DFT results

crystal; space group; system; functional; remark; result
AlAg₃; #123; -; r²SCAN; -; "a-axis length 2.913 angstrom; length of lattice vector c 15.80 angstrom"
AlMoSb; #107; -; PBEsol; without LO-TO splitting; top zone-centre optical mode 338 cm⁻¹
NbW2Mo; Immm; (010) surface, 4.5 Å film; MS0; -; workfunction 4.45 eV
WV₃(001); #63; 6.4 Å thick layer; PBEsol; -; E_surf 3.00 J m-2
Mg2MnNi3; P63/mmc; (10-10) surface, 4.2 Å film; PBEsol; -; "avg. NN distance r_NN 2.462 angstrom; vertical distance between the film's topmost and bottommost nuclei 2.890 angstrom; minimum distance between any two atoms 2.279 angstrom"
AuK₂Br₅; #107; -; MACE-MPA-0 (machine-learned potential); -; V/N 35.7 Å³ per atom
SnPd₂Y; #194; -; HSEsol; -; electronic density of states near the Fermi level (within about 0.4 eV) 0.380 states/eV per atom
YSc2O4; Cmcm; neutral Sc-on-Y antisite, 42-atom cell; HSE06; -; electronic density of states near the Fermi level (within about 0.4 eV) 0.130 states/eV per atom
MnS₂O₆F₂; #147; freestanding sheet, 1 layer thick; r2SCAN+D3(BJ); doubtful; reciprocal of the direction-averaged inverse hole effective mass 3.954 mₑ
Al₂CoHf; #123; -; r2SCAN-L; -; "electronic density of states near the Fermi level (within about 0.4 eV) 0.574 states/eV per atom; spin polarization near the Fermi level -4.95 %; maximum spin magnetic moment on a single atom 0.659 μ_B"
Hf3ZrO; Pm-3m; N substituting for O, 12.5% N; HSE12; -; electronic density of states near the Fermi level (within about 0.4 eV) 0.490 states/eV per atom
ThCs₂I₆(111); #225; 13.7 Å thick layer; HSE03; -; calculated min. direct gap 3.926 eV